First-principles data

bismuthinite (bismuth(III) sulfide) [Pnma], (101) surface plane by DFT-r2SCAN => surface energy 0.22 J/m²